DFT results

At the HSE06 hybrid DFT level, ScTaCo4Ga2 (space group P-6m2) shows a net spin moment of 0.6 μB per atom.

According to r2SCAN meta-GGA, TaMnIr2 (space group Pmmm) (at 8 GPa) (remark: not the ground state) has a net spin moment of 0.1 μB per atom.

According to HISS, UCo5Si3 (space group P4/mmm) ((001) in-plane biaxial strain of +1.5%) has a net spin moment of 1.0 μB per atom.

In experiments on LaFeO3 (orthorhombic perovskite, Pnma), the saturation moment per atom is 0.0088 μB (single crystal, in a saturating field, weak ferromagnetic moment of canted antiferromagnet, bulk). At the optB88-vdW level, rhombohedral LaFeO3 shows a net spin moment of 0.7 μB per atom.

At the mBEEF level, MnNi5 (space group P-62m) ((0001) in-plane biaxial strain of -2.25%) shows a net spin moment of 1.1 μB per atom.

At the DFT-LDA level, Zr2VN3 (space group Immm) (uniaxial strain ε = +1% along [100]) shows a net spin moment of 0.0 μB per atom.

According to TM, Co6Al5Si (space group Cmmm) has a net spin moment of 0.1 μB per atom.

At the PBEsol+SOC level, NpSi2 (space group C2/c) shows a net spin moment of 0.0 μB per atom.

At the DFT (PBEsol) level, Y5FeAg4 (space group P4/mmm) shows a net spin moment of 0.1 μB per atom.

At the optB88-vdW level, LaIrCoO6 (space group P312) (at p = 8 GPa) shows a net spin moment of 0.3 μB per atom.

According to vdW-DF2, Ag2VCl5Br (space group I4mm) has a net spin moment of 0.1 μB per atom.

According to PBEsol+SOC, AlB2-type CrB2 (space group P6/mmm) has a net spin moment of 0.2 μB per atom.